Simulation summary

Q: What does GGA-PBEsol give for Na$_2$ThAs$_2$ (sodium thorium arsenide) in P-3m1 (remark: doubtful)?
A: The direction-averaged hole mass m$_h$ (harmonic mean) is 0.935 m_e.

Q: What does TASK give for Cs$_3$H$_2$F in P-3m1 (remark: doubtful)?
A: The direction-averaged hole mass m$_h$ (harmonic mean) is 2.144 m_e.

Q: What does GGA-PBEsol give for Na$_2$LiAs (sodium lithium arsenide) in P6$_3$/mmc?
A: The direction-averaged hole mass m$_h$ (harmonic mean) is 0.254 m_e, the shear modulus (VRH average) is 20.60 GPa, the VRH Young's modulus is 49.39 GPa, the C$_{11}$ is 61.04 GPa and the C$_{12}$ is 15.06 GPa.

Q: What does BEEF-vdW give for In$_2$Ga$_2$AlP$_5$ (indium gallium aluminum phosphide) in R3m?
A: The direction-averaged hole mass m$_h$ (harmonic mean) is 0.210 m_e.

Task: estimate the r²SCAN result for Zn$_2$GaSbSO$_5$ in P1 (remark: doubtful).
Answer: direction-averaged hole mass m$_h$ (harmonic mean) 0.962 m_e

Q: What does r²SCAN give for KSnP (potassium tin phosphide) in R3m?
A: The direction-averaged hole mass m$_h$ (harmonic mean) is 0.460 m_e.

Task: estimate the r²SCAN result for SnSc4Te7 in P-3m1.
Answer: direction-averaged hole mass m$_h$ (harmonic mean) 0.527 m_e

Q: What does r²SCAN give for KAlS2 in I-4m2?
A: The direction-averaged hole mass m$_h$ (harmonic mean) is 1.172 m_e.

Task: estimate the OFR2 result for LaPtBiO$_6$ (lanthanum platinum bismuth oxide) in P312 (remark: doubtful).
Answer: direction-averaged hole mass m$_h$ (harmonic mean) 2.013 m_e

Task: estimate the GGA-PBEsol result for InGa$_4$AlN$_6$ (indium gallium aluminum nitride) in P3m1.
Answer: direction-averaged hole mass m$_h$ (harmonic mean) 0.595 m_e, shear modulus (VRH average) 93.87 GPa, VRH Young's modulus 239.5 GPa, C$_{11}$ 311.8 GPa and C$_{12}$ 119.0 GPa

Q: What does r2SCAN+SOC give for TlGa$_4$AlP$_6$ (thallium gallium aluminum phosphide) in P3m1?
A: The direction-averaged hole mass m$_h$ (harmonic mean) is 0.325 m_e.

Q: What does GGA-PBEsol give for Mg3HgSe4 in P-43m?
A: The direction-averaged hole mass m$_h$ (harmonic mean) is 0.351 m_e, the shear modulus (VRH average) is 14.67 GPa, the VRH Young's modulus is 39.97 GPa, the C$_{11}$ is 59.47 GPa and the C$_{12}$ is 42.98 GPa.